HSE06 gives MgAgI3 (R-3) a calculated smallest direct gap of 3.828 eV. r2SCAN predicts that orthorhombic Se2 Te1 Zn3 (Pmm2) has a calculated smallest direct gap of 1.448 eV. HSE06 gives Cd3Al3Bi3SeS2 (Cm) a calculated smallest direct gap of 0.247 eV. GW (G0W0 from r2SCAN) predicts that tetragonal Mg1 S3 Zn2 (I4̄m2) (+0.75% [001]/[110] shear strain) has a calculated smallest direct gap of 3.976 eV.